Calculated properties

Task: estimate the DFT (r2SCAN) result for KHgAuSnTe4 (C2, No. 5).
Answer: computed electronic band gap 1.03 eV